crystal  case  theory  remark  result
amorphous HfO2 with 6.7×10¹⁴ OH/cm²  reaction [C2H4S2]H* + Hf(NMe2)4 → [C2H4S2]Hf(NMe2)3* + HNMe2 (Hf(NMe2)4 = tetrakis(dimethylamido)hafnium) at a full inhibitor layer of 1,2-ethanedithiol (bound by ethanedithiol + OH* → C2H5S2* + H2O; 3.3 per nm²), less one molecule per cell,, 1.19 nm² cell  r2SCAN+rVV10  not checked against measurements; one patch of a glass that a learned potential made  ΔETS (vs. separated reactants) -0.76 eV; adsorbed-product state energy with respect to the isolated reactants -1.47 eV; energy of the separated products relative to the separated reactants -0.79 eV
bare W(110)  reaction HfCl4 → HfCl3* + Cl* at a full inhibitor layer of octylphosphonic acid (bound by OctPO3H2 → PC8H18O3* + ½ H2; 5.4 per nm²), less one molecule per cell,, 1.48 nm² cell  r2SCAN+rVV10  not checked against measurements; a structure isn't fully relaxed; the reference layer relaxed to a lower form; the top may be a constrained point on the way into the layer; the true top may be higher  ΔETS (vs. separated reactants) 1.46 eV; change in transition-state energy due to the inhibitor (inhibited − uninhibited, most favorable site on each) 4.48 eV
clean TiN(100) surface  reaction ZrCp(NMe2)3 → Zr(C5H5)(NMe2)2* + NMe2* (ZrCp(NMe2)3 = (cyclopentadienyl)tris(dimethylamido)zirconium) at a full inhibitor layer of butanethiol (bound by BuSH → C4H9S* + ½ H2; 5.6 per nm²), 1.78 nm² cell  optB88-vdW//r2SCAN+rVV10  not checked against measurements; a surface atom is drawn up, over an unknown barrier; from a constrained structure, not a true saddle; its electronic state is in doubt; the inhibitors move aside, over an unknown barrier; the reference layer relaxed to a lower form  ΔETS (vs. separated reactants) 5.35 eV; barrier height measured from the adsorbed state 6.11 eV; change in transition-state energy due to the inhibitor (inhibited − uninhibited, most favorable site on each) 6.78 eV
bare Cu(100)  reaction [C4H9S]* + Ru(tmm)(CO)3 → [C4H9S]Ru(tmm)(CO)2* + CO (Ru(tmm)(CO)3 = tricarbonyl(trimethylenemethane)ruthenium) at a full inhibitor layer of butanethiol (bound by BuSH → C4H9S* + ½ H2; 5.9 per nm²), 1.01 nm² cell  rev-vdW-DF2//r2SCAN+rVV10  not checked against measurements; from a constrained structure, not a true saddle  ΔETS (vs. separated reactants) 6.30 eV; barrier height measured from the adsorbed state 6.59 eV
bare Ru(0001)  reaction Ru(tmm)(CO)3 → C7H5O3Ru* + H* (by C-H scission; Ru(tmm)(CO)3 = tricarbonyl(trimethylenemethane)ruthenium) at a full inhibitor layer of 1,2-ethanedithiol (bound by ethanedithiol → C2H5S2* + ½ H2; 3.2 per nm²), 1.57 nm² cell  rev-vdW-DF2//r2SCAN+rVV10  not checked against measurements  ΔETS (vs. separated reactants) 0.84 eV; barrier height measured from the adsorbed state 1.20 eV; change in transition-state energy due to the inhibitor (inhibited − uninhibited, most favorable site on each) 3.88 eV; adsorbed-product state energy with respect to the isolated reactants 0.41 eV
amorphous SiO2 with 4.1×10¹⁴ OH/cm²  reaction O-H* + Ir(acac)3 → O-Ir(acac)2* + Hacac (Ir(acac)3 = tris(acetylacetonato)iridium) at a full inhibitor layer of (dimethylamino)trimethylsilane (bound by SiMe3(NMe2) + H* → SiC3H9* + C2H7N; 2.8 per nm²), less one molecule per cell,, 1.45 nm² cell  rev-vdW-DF2//r2SCAN+rVV10  not checked against measurements; from a constrained structure, not a true saddle; one patch of a glass that a learned potential made; the slab has a lower form; the top may be a constrained point on the way into the layer  ΔETS (vs. separated reactants) 0.92 eV